Calculated properties

Q: What does DFT-HSE06 give for ordered W0.6Mo0.4Ru (P4/mmm, #123) (keeping the Nb3Mo2Ru5 lattice)?
A: The N(E) within ~0.2 eV of EF is 0.877 states/eV per atom.

Q: What does DFT-PBEsol give for Y5NiTe4 (I4/m, #87) (keeping the Y5NiSe4 lattice)?
A: The N(E) within ~0.2 eV of EF is 0.604 states/eV per atom, the Hill shear modulus is 47.10 GPa, the Hill-averaged Young's modulus is 125.8 GPa, the elastic stiffness c11 is 250.5 GPa, the elastic stiffness c12 is 90.35 GPa and the elastic stiffness c13 is 39.49 GPa.

As measured, unstrained As2Te3 (monoclinic, C2/m) has a band gap of 1.0 eV (0 K).
Q: What does HSE06+D3(BJ) give for alpha-As2Te3 (C2/m, #12) (uniaxial [001] strain of +1%)?
A: The calculated minimum direct energy gap is 0.873 eV.

Q: What does DFT-HSE06 give for PbHfN2O8 (P-3, #147) (remark: doubtful)?
A: The harmonic average of the effective mass of holes over crystal directions is 2.167 mₑ.